Calculated properties

Ca2BiGaO6 in P21/c by r2SCAN meta-GGA => u$_{rms}$(Ga) along a at 298 K 0.065 Å, root-mean-square displacement of gallium atoms along b at 298 K 0.063 Å, root-mean-square displacement of gallium along the c axis at 298 K 0.062 Å, u$_{rms}$(O) along a at 298 K 0.083 Å, root-mean-square displacement of oxygen atoms along b at 298 K 0.083 Å, root-mean-square displacement of oxygen along the c axis at 298 K 0.085 Å
intermetallic RuGa$_{3}$ in P4$_{2}$/mnm, No. 136 by r2SCAN meta-GGA => root-mean-square displacement of ruthenium along the c axis at 298 K 0.060 Å, root-mean-square displacement of ruthenium perpendicular to the c axis at 298 K 0.055 Å, root-mean-square displacement of gallium along the c axis at 298 K 0.098 Å, root-mean-square displacement of gallium perpendicular to the c axis at 298 K 0.088 Å